DFT results

crystal & symmetry & method & remark & TiCoGe–TiCoSi mixing energy (P31m endmembers as reference) [meV per atom] \\
\hline
Co3Ge2SiTi3 & P-6, hexagonal & LDA & doubtful: it includes the strain energy of another functional's geometry & 4.055 \\